According to DFT-PBEsol, ordered RuGe0.25Si0.75 (R3, no. 146) has a ΔHf of -0.59 eV per atom.
According to PET-OMAD-S (machine-learned potential), AuGaNCl (R3m) has a ΔHf of 0.09 eV per atom.
At the DFT-r2SCAN level, ZnCd2MgO4 (Pm, no. 6) shows a ΔHf of -1.73 eV per atom.
At the PET-OMat-S (machine-learned potential) level, Al2PtTi (Pmn21, no. 31) shows a ΔHf of -0.71 eV per atom.
At the DFT-PBE level, PbGe11 (P3m1, no. 156) shows a ΔHf of 0.09 eV per atom.
According to DFT (LDA), NiCo4Si10 (C2/m, no. 12) (remark: doubtful: it includes the strain energy of another functional's geometry) has a ΔHf of -0.58 eV per atom.
At the DFT-r2SCAN level, trirutile-type Ta2MgO6 (remark: doubtful: it includes the strain energy of another functional's geometry) shows a ΔHf of -3.13 eV per atom.
At the DFT (LDA) level, W3KO9 (P6mm, no. 183) (remark: doubtful: it includes the strain energy of another functional's geometry) shows a ΔHf of -2.59 eV per atom.
According to DFT-PBE, SnPb3Ge4 (P-43m) has a ΔHf of 0.19 eV per atom.
At the MACE-MPA-0 (machine-learned potential) level, Nb2SnO6 (R3, no. 146) shows a ΔHf of -2.44 eV per atom.
At the DFT-PBEsol level, Ge7C (P-43m) shows a ΔHf of 0.31 eV per atom.
According to PET-MAD-S 1.6 (machine-learned potential), AlTi3Si2 (P63/mmc, no. 194) has a ΔHf of -0.31 eV per atom.
At the DFT (LDA) level, TlCsI3 (Pm-3m, no. 221) shows a ΔHf of -1.15 eV per atom.
At the DFT-PBE level, Mn2Ba2OSe2F2 (I4/mmm, no. 139) (ferromagnetic order) shows a ΔHf of -2.28 eV per atom.
At the DFT (LDA) level, CrTaSe4 (P-6m2) (remark: doubtful: it includes the strain energy of another functional's geometry) shows a ΔHf of -0.62 eV per atom.
According to DFT-PBE, InGa3AlAs5 (R3m) has a ΔHf of -0.34 eV per atom.